Computed values

Compound	Space group	Functional	Polycrystalline shear modulus in the Voigt-Reuss-Hill approximation [GPa]	Young's modulus (Voigt–Reuss–Hill average) [GPa]	c$_{11}$ [GPa]	c$_{12}$ [GPa]	c$_{13}$ [GPa]	c$_{33}$ [GPa]
SnGe$_{4}$	No. 160	PET-OMat-S (machine-learned potential)	32.91	81.04	97.70	28.32	22.70	109.7